We ran DFT (r2SCAN) on Ba2InRhO6 in Fm-3m and found that its L* is 50, its colour parameter a* is 7, its yellowness (b*) is 5 and its C* is 9.
When La3Ni2Zn2Si4 (lanthanum nickel zinc silicide) in Immm is calculated with DFT (r2SCAN), the L* is 74, the colour parameter a* is -1, the yellowness (b*) is 6 and the C* is 6.
When BiSc3PO in P21/m is calculated with DFT (r2SCAN), the L* is 69, the colour parameter a* is -3, the yellowness (b*) is 0.00 and the C* is 3.
We ran DFT (r2SCAN) on MgAgGa in P-62m and found that its L* is 87, its colour parameter a* is 0.00, its yellowness (b*) is -5 and its C* is 5.
When MgHf4Zn in P4/mmm is calculated with DFT (r2SCAN), the L* is 79, the colour parameter a* is 0.00, the yellowness (b*) is 2 and the C* is 2.
When ScZrIrZn in F-43m is calculated with DFT (r2SCAN), the L* is 69, the colour parameter a* is 7, the yellowness (b*) is 2 and the C* is 7.
We ran r2SCAN+rVV10 on intermetallic Ba2Pd4AgBi3 in P-4m2 and found that its L* is 73, its colour parameter a* is 1, its yellowness (b*) is 10 and its C* is 10.
When intermetallic Sr4Pt3Ag in Pmm2 is calculated with DFT (r2SCAN), the L* is 71, the colour parameter a* is 3, the yellowness (b*) is -2 and the C* is 3.
We ran DFT (r2SCAN) on ordered Sr0.5Ca0.5Sn in P4/mmm and found that its L* is 78, its colour parameter a* is 5, its yellowness (b*) is 14 and its C* is 14.
When intermetallic Ti2NiRu in P4/mmm is calculated with DFT (r2SCAN), the L* is 76, the colour parameter a* is 3, the yellowness (b*) is 0.00 and the C* is 3.
When BaInBi3 in Pmn21 is calculated with r2SCAN+rVV10, the L* is 76, the colour parameter a* is 2, the yellowness (b*) is -1 and the C* is 2.
When intermetallic BaIn3 in P63/mmc is calculated with DFT (r2SCAN), the L* is 80, the colour parameter a* is 0.00, the yellowness (b*) is 1 and the C* is 1.
We ran DFT (r2SCAN) on intermetallic CaNi4Ga in Cmmm and found that its L* is 82, its colour parameter a* is 0.00, its yellowness (b*) is 5 and its C* is 5.
We ran DFT (r2SCAN) on ordered ScIn0.5Al0.5 in Pmmm and found that its L* is 75, its colour parameter a* is 1, its yellowness (b*) is 0.00 and its C* is 1.
We ran DFT (r2SCAN) on intermetallic BaZn2Ga2 in I4/mmm and found that its L* is 79, its colour parameter a* is 3, its yellowness (b*) is 4 and its C* is 5.
When ordered Mg1.5Hg1.5Pd in P-62m is calculated with DFT (r2SCAN), the L* is 91, the colour parameter a* is 1, the yellowness (b*) is 5 and the C* is 5.
We ran DFT (r2SCAN) on intermetallic AgGa3Al in P63mc and found that its L* is 96, its colour parameter a* is 0.00, its yellowness (b*) is 1 and its C* is 1.
We ran DFT (r2SCAN) on Hf2CoGe2 in C2/m and found that its L* is 75, its colour parameter a* is 2, its yellowness (b*) is 4 and its C* is 4.
We ran DFT (r2SCAN) on intermetallic AgGa3 in Pmm2 and found that its L* is 93, its colour parameter a* is -1, its yellowness (b*) is 0.00 and its C* is 1.
We ran DFT (r2SCAN) on intermetallic SrIr2Zn3 in P6/mmm and found that its L* is 79, its colour parameter a* is 4, its yellowness (b*) is 11 and its C* is 12.
When intermetallic Cu12Au3Zn in P4/mmm is calculated with DFT (r2SCAN), the L* is 85, the colour parameter a* is 2, the yellowness (b*) is 10 and the C* is 11.
We ran DFT (r2SCAN) on intermetallic Ca3Zn2Sn3 in Cmcm and found that its L* is 80, its colour parameter a* is 0.00, its yellowness (b*) is -3 and its C* is 3.
We ran DFT (r2SCAN) on Sr2RhAuC (strontium rhodium gold carbide) in P4/mmm and found that its L* is 76, its colour parameter a* is -4, its yellowness (b*) is 11 and its C* is 12.
When Hf3O (hafnium oxide) in R-3c is calculated with DFT (r2SCAN), the L* is 74, the colour parameter a* is 4, the yellowness (b*) is -2 and the C* is 4.